When a neutral lattice vacancy (v_Ir) in fcc Ir (periodic cell with 36 atoms) is calculated with r²SCAN, the mean outward relaxation of the nearest neighbours around the defect is -0.032 Å and the greatest distance moved by any host atom is 0.034 Å.
We ran PBE+D3(BJ) on a neutral Bi vacancy defect (v_Bi) (site 6 of 6) in Bi6Te5Se (space group P3m1) (periodic cell with 36 atoms) and found that its mean outward relaxation of the nearest neighbours around the defect is -0.419 Å and its greatest distance moved by any host atom is 0.430 Å.
We ran PBE on a neutral Ge vacancy (site 1 of 2) in HfZrGe2O8 (space group I-4) (24-atom cell) and found that its mean outward relaxation of the nearest neighbours around the defect is 0.185 Å and its greatest distance moved by any host atom is 0.200 Å.
We ran PBE on a neutral Cu vacancy (next to 12 Cu) in CuPt (space group P4/mmm) (24-atom cell) and found that its mean outward relaxation of the nearest neighbours around the defect is -0.041 Å and its greatest distance moved by any host atom is 0.062 Å.
When a neutral B vacancy (site 1 of 3) in AlB3N4 (space group Pm) (32-atom cell) is calculated with rev-vdW-DF2, the mean outward relaxation of the nearest neighbours around the defect is 0.206 Å and the greatest distance moved by any host atom is 0.492 Å.
We ran PBEsol on a neutral Al antisite on the vanadium site (Al_V) in TiVAl2O6 (space group R-3) (periodic cell with 40 atoms) and found that its mean outward relaxation of the nearest neighbours around the defect is -0.094 Å and its greatest distance moved by any host atom is 0.094 Å.
We ran PBE+D3(BJ) on a neutral S vacancy in Mo2SSe3 (space group P3m1) (24-atom cell) and found that its mean outward relaxation of the nearest neighbours around the defect is -0.022 Å and its greatest distance moved by any host atom is 0.041 Å.
We ran PBEsol on a neutral Rh vacancy defect (v_Rh) in C15 YRh2 (periodic cell with 24 atoms) and found that its mean outward relaxation of the nearest neighbours around the defect is -0.005 Å and its greatest distance moved by any host atom is 0.026 Å.
We ran PBEsol on a neutral Sn vacancy defect (v_Sn) in perovskite BaSnO3 (periodic cell with 40 atoms) and found that its mean outward relaxation of the nearest neighbours around the defect is 0.095 Å and its greatest distance moved by any host atom is 0.126 Å.
When a neutral S vacancy defect (v_S) in Al2S3 (space group R-3c) (periodic cell with 40 atoms) is calculated with PBEsol, the mean outward relaxation of the nearest neighbours around the defect is -0.183 Å and the greatest distance moved by any host atom is 0.585 Å.
We ran r²SCAN+D3(BJ) on a neutral S vacancy in ZrSSe (space group P3m1) (27-atom cell) and found that its mean outward relaxation of the nearest neighbours around the defect is 0.347 Å and its greatest distance moved by any host atom is 0.348 Å.
We ran PBEsol on a neutral Sr vacancy defect (v_Sr) (9-fold site) in SrSi2 (space group Pnma) (periodic cell with 24 atoms) and found that its mean outward relaxation of the nearest neighbours around the defect is -0.026 Å and its greatest distance moved by any host atom is 0.154 Å.
We ran r²SCAN on a neutral S antisite on the Se site (S_Se) in ordered SnS1.25Se0.75 (space group R3m) (periodic cell with 24 atoms) and found that its mean outward relaxation of the nearest neighbours around the defect is -0.013 Å and its greatest distance moved by any host atom is 0.031 Å.
We ran r²SCAN on a neutral Sb-on-Ga antisite (site 1 of 2) in InGaAlSb2As (space group Pm) (24-atom cell) and found that its mean outward relaxation of the nearest neighbours around the defect is 0.231 Å and its greatest distance moved by any host atom is 0.376 Å.
We ran PBE on a neutral Hf vacancy defect (v_Hf) (site 1 of 2) in ordered Hf0.75Ti0.25C (space group R-3m) (periodic cell with 32 atoms) and found that its mean outward relaxation of the nearest neighbours around the defect is 0.079 Å and its greatest distance moved by any host atom is 0.087 Å.
We ran LDA on a neutral In vacancy defect (v_In) in ordered Ti2In0.5Al0.5C (space group P-6m2) (periodic cell with 32 atoms) and found that its mean outward relaxation of the nearest neighbours around the defect is 0.003 Å and its greatest distance moved by any host atom is 0.025 Å.